DFT results

| Formula | Symmetry | Theory | Resistivity at 300 K [μΩ cm] |
|---|---|---|---|
| NbWGe2Si2 | P4mm | r²SCAN | 18 |
| ordered Co2Hf0.5Zr0.5Si2 | Cmmm | PBEsol | 13 |